Computed values

* Ta2Ga3Ag3 in P-4m2: MACE-MPA-0 (machine-learned potential) (remark: doubtful: the cell and its end members may not have kept one structure) energy of mixing from TaGa3 and TaAg3 in the I4/mmm structure 128.0 meV/atom
* Ta2GaAg5 in P-4m2: MACE-MPA-0 (machine-learned potential) (remark: doubtful: the cell and its end members may not have kept one structure) energy of mixing from TaGa3 and TaAg3 in the I4/mmm structure 19.64 meV/atom